First-principles data

cubic perovskite cesium magnesium chloride was studied in PBEsol, where its static dielectric constant κ equals 8.4.

Within r2SCAN, BaSeWO6 (#143) is found to have a static dielectric constant κ of 15.9.

Within PBEsol, BeInAlTeSe3 (#1) (under 6 GPa pressure) is found to have a static dielectric constant κ of 10.9.

Ba2MgF6 (#139) (+1.5% (001) biaxial strain) was studied in PBEsol, where its static dielectric constant κ equals 18.9.

Cd4HgS5 (#119) was studied in PBEsol (remark: doubtful), where its static dielectric constant κ equals 12.1.

Within r2SCAN, CsBaIrH6 (#216) is found to have a static dielectric constant κ of 9.4.

Ba3SrHf2Se4S4 (#1) was studied in r2SCAN, where its static dielectric constant κ equals 10.3.

KRbPdO2 (#12) was studied in r2SCAN, where its static dielectric constant κ equals 9.2.

Within PBEsol, Pb3O4 (red lead) (#55) is found to have a static dielectric constant κ of 26.7. As measured, Pb3O4 (P42/mbc) has a static permittivity of 17.8 (at 400 MHz).

Within PBEsol, GaSiO3 (#162) is found to have a static dielectric constant κ of 8.3.

MgZnHgO3 (#10) ([001] axis strained by +2%, remaining dimensions unchanged) was studied in PBEsol (remark: doubtful), where its static dielectric constant κ equals 17.7.

Rb2CdF2Br2 (#139) was studied in PBEsol, where its static dielectric constant κ equals 7.4.

MgYScHfO6 (#146) (-3.6% (0001) biaxial strain) was studied in r2SCAN, where its static dielectric constant κ equals 14.4.

Na4BaP2 (#166) was studied in PBEsol (remark: doubtful), where its static dielectric constant κ equals 23.0.

CsC2O2 (#12) (under uniaxial strain of -2.4% in the [010] direction) was studied in r2SCAN, where its static dielectric constant κ equals 5.7.

Within r2SCAN, chalcopyrite silver aluminum selenide (#122) is found to have a static dielectric constant κ of 8.4.

SnHfO3 (R3m) (-1.5% biaxial strain in the (0001) plane) was studied in r2SCAN, where its static dielectric constant κ equals 21.6.

Within PBEsol, MgAl2S4 (magnesium thioaluminate) (#111) is found to have a static dielectric constant κ of 7.5.

Within PBEsol, Na2AuH5 (#107) is found to have a static dielectric constant κ of 8.4.

Within PBEsol, Zn2PN3 (#36) (under uniaxial strain of +1% in the [100] direction) is found to have a static dielectric constant κ of 11.0.

Within r2SCAN, KTaF6 (R-3m) (on the lattice of TlTaF6) is found to have a static dielectric constant κ of 11.6.

Rb2InLuS4 (#10) was studied in r2SCAN, where its static dielectric constant κ equals 12.4.

BaSr3Mg2P4 (#8) was studied in PBEsol, where its static dielectric constant κ equals 15.7.

RbInSbH (#156) was studied in r2SCAN (remark: doubtful), where its static dielectric constant κ equals 11.2.

InGa2AlP4 (#160) was studied in r2SCAN, where its static dielectric constant κ equals 11.2.

Within r2SCAN, CsIrSe2 (#166) (cell parameters taken from CsIrS2) is found to have a static dielectric constant κ of 11.0.

3R delafossite YCuO2 was studied in r²SCAN+D3(BJ)-ATM, where its static dielectric constant κ equals 10.2.

Within r2SCAN, BaSrSe2O6 (#148) (under uniaxial strain of +1% in the [1-100] direction) is found to have a static dielectric constant κ of 10.5.

Within r2SCAN, LuBiO3 (#148) (under 8 GPa pressure) is found to have a static dielectric constant κ of 23.7.

YTlSSe (#187) was studied in r2SCAN, where its static dielectric constant κ equals 22.0.

Within r2SCAN, K2InTlI6 (#146) is found to have a static dielectric constant κ of 10.1.

Ag2TlBiCl6 (#146) was studied in r2SCAN, where its static dielectric constant κ equals 13.4.